Computed values

| Crystal | Theory | Work of separation [J/m²] | Shortest distance across [Å] | Interface dipole [eV] |
|---|---|---|---|---|
| Pmc21 AlGaN2(110) [wurtzite (10-10)] on Pnma SrIn2O4(001), fit 3 | r²SCAN+rVV10 | 2.29 | 1.80 | 0.920 |